P2TeO8 (space group C2/m) / MACE-MPA-0+D3(BJ) (machine-learned potential) (remark: without LO-TO splitting) / highest zone-center phonon frequency: 1203 cm-1